DFT results

HSE06 run on CaS₃ (calcium sulfide) in No. 41 finished: calculated smallest valence-to-conduction band gap at the same k-point = 2.042 eV